DFT results

## AgPb3 (Fm-3m)
DFT (LDA) results
remark: doubtful: the cell and its end members may not have kept one structure
energy of mixing from Pb and Ag in the Im-3m structure: 153.7 meV/atom